Simulation summary

Task: estimate the PET-OMat-S (machine-learned potential) result for a neutral Pt vacancy (next to 3 Ca and 6 Ge) in CaPtGe (P31m) (27-atom cell, from the pure elements).
Answer: formation energy E_f 2.05 eV

Task: estimate the r2SCAN+D3(BJ) result for chlorine on the oxygen site (4-fold site) in CaCu₂O₃ (Pmmn) (substituted fraction x = 1/24).
Answer: electronic density of states near the Fermi level (within about 0.4 eV) 0.260 states/eV per atom